Calculated properties

1. Heusler GaFe2Ti, +1.5% (001) biaxial strain, out-of-plane dimension fixed: DFT (r2SCAN) (remark: doubtful) magnetic moment per atom 0.80 μB/atom
2. CdZrO3 in Pnma: DFT (PBEsol) ρ_calc 6.677 g/cm³, average nearest-neighbor distance 2.127 angstrom, lattice constant a 5.674 angstrom, lattice parameter b 8.011 angstrom, c 5.507 angstrom, mean Cd-site bond distance (CN = 8) 2.528 angstrom
3. La4BiS7 in P-4m2: DFT-LDA average DOS within approximately ±0.4 eV of the Fermi level 0.219 states/eV per atom
4. SrZnBiF in P4/nmm, +1% biaxial strain in the (001) plane: DFT (r2SCAN) volume per atom 23.0 Å³ per atom
5. Nb3Ti3Ge4 in Amm2, +2% (001) biaxial strain, out-of-plane dimension fixed: DFT (r2SCAN) theoretical energy band gap 0.00 eV
6. ordered Sc2Te0.75Se2.25 in C2: hybrid DFT (HSE06) theoretical energy band gap 1.20 eV
7. Ti3HfSi2Ge2 in Pm, uniaxially strained by +1.5% along [001]: DFT (PBEsol) average DOS within approximately ±0.2 eV of the Fermi level 0.316 states/eV per atom, elastic strain energy 1.657 meV atom⁻¹, uniaxial stress σ (positive in tension) 2.266 GPa
8. Ca3AsClBr2 in P4/mmm: DFT (r2SCAN) enthalpy of formation -2.18 eV/atom
9. Ni4PdFe in C2/m: DFT (PBEsol) volume per atom 11.3 Å³ per atom
10. Cd4PbS5 in I4/mmm: PET-MAD-S 1.6 (machine-learned potential) enthalpy of formation -0.71 eV/atom
11. chalcopyrite AgAlS2 in I-42d: DFT (PBEsol) harmonic mean of the directional hole effective masses 0.695 m_0
12. Al5Ga3PAs7 in Pm: DFT (PBEsol) volume per atom 22.5 Å³ per atom
13. Si3C2Ge in C222, at 9 GPa: DFT (r2SCAN) maximum first-shell bond length around germanium 2.232 angstrom, dilatation ΔV/V -5.261 %
14. AlTi4C2O in P-6m2: RPA@r2SCAN enthalpy of formation -1.31 eV/atom
15. Bi2TeI in R-3m, (0001) in-plane biaxial strain of -0.8%: r2SCAN+D3(BJ) ε⊥ (normal to the (0001) plane) 1.006 %
16. NiRhLa2B2N2 in P-4m2: HSE12 average DOS within approximately ±0.2 eV of the Fermi level 0.190 states/eV per atom, G_Hill 84.96 GPa, Young's modulus E in the Hill approximation 218.9 GPa, elastic stiffness constant C11 261.3 GPa, elastic stiffness constant C12 116.2 GPa, elastic stiffness constant C13 122.7 GPa
17. rocksalt SnTe in Fm-3m, uniaxial [001] strain of -2.4%, laterally clamped: DFT (r2SCAN) elastic strain energy 8.185 meV atom⁻¹, uniaxial stress σ (positive in tension) -3.421 GPa
18. Ga4TeS3 in Pm, +2.25% shear strain between [100] and [010]: rev-vdW-DF2 electron effective mass m* 0.18 m_0
19. In3Ti2Hf3 in Immm, under +2.4% shear between [001] and [100]: DFT (PBEsol) average DOS within approximately ±0.2 eV of the Fermi level 0.811 states/eV per atom, elastic strain energy 2.708 meV atom⁻¹, tangential stress 1.819 GPa
20. CsBe4Bi3 in P4/mmm: DFT (r2SCAN) ρ_calc 6.566 g/cm³, average nearest-neighbor distance 2.740 angstrom, lattice constant a 4.202 angstrom, c 11.40 angstrom, avg. 1NN shell distance (Bi site) 2.611 angstrom
21. face-centered cubic Ar, under 4.5 GPa pressure: r2SCAN+D3(BJ) volume per atom 25.5 Å³ per atom
22. VTiN2 in C2/m, uniaxial [001] strain of +1.5%, laterally clamped: GFN1-xTB (tight binding) elastic strain energy 1.992 meV atom⁻¹, uniaxial stress σ (positive in tension) 3.880 GPa
23. C5N4 in R3c, under +6.75% shear between [1-100] and [11-20]: DD-RSH-CAM theoretical energy band gap 10.14 eV
24. YLuAsSb in R3m: optB88-vdW volume per atom 26.2 Å³ per atom